Sr2AuAl (No. 38) was studied in MACE-MPA-0 (machine-learned potential), where its formation energy per atom equals -0.48 eV/atom. Hg2Sn2SeTe3 (No. 12) was studied in r2SCAN, where its formation energy per atom equals -0.19 eV/atom.